IrPtCuAl3 in Cmmm / r2SCAN meta-GGA / energy of formation: -0.77 eV/atom
Co4CuIn in #216 / DFT-LDA (remark: doubtful) / energy of formation: 0.22 eV/atom
Pb3CdS4 in #139 / MS0 (remark: doubtful: it includes the strain energy of another functional's geometry) / energy of formation: -0.47 eV/atom
Zr2Ta5 in #139 / MACE-MPA-0 (machine-learned potential) / energy of formation: 0.04 eV/atom
Zn8Te3Se5 in Cm / SOGGA (remark: doubtful: it includes the strain energy of another functional's geometry) / energy of formation: -0.39 eV/atom
Cd3Hg3TeS3Se2 in #8 / r2SCAN meta-GGA / energy of formation: -0.49 eV/atom
ZrRh6Al in #123 / mBEEF (remark: doubtful: it includes the strain energy of another functional's geometry) / energy of formation: -0.68 eV/atom
Ni2AgAl4 in R-3m / MACE-MPA-0 (machine-learned potential) / energy of formation: -0.29 eV/atom
germanium monotelluride (GeTe) in #51 / DFT-LDA / energy of formation: 0.08 eV/atom; vs measured: GeTe (R3m): formation enthalpy = -33.5 kJ/mol
Ba3Mg3CdAu4 in #8 / DFT-LDA / energy of formation: -0.58 eV/atom
HgGeZn2Te4 in #12 / DFT (PBEsol) / energy of formation: -0.13 eV/atom
TaS3 in Cmcm / SG4 (remark: doubtful: it includes the strain energy of another functional's geometry) / energy of formation: -0.83 eV/atom
Pt5Cu in #123 / r2SCAN meta-GGA / energy of formation: -0.06 eV/atom
Zr4Cu3 in #139 / r2SCAN meta-GGA / energy of formation: -0.13 eV/atom
Co10CuPd in #8 / DFT-LDA (remark: doubtful: it includes the strain energy of another functional's geometry) / energy of formation: 0.07 eV/atom
V2MoGe in Ama2 / DFT (PBEsol) / energy of formation: -0.39 eV/atom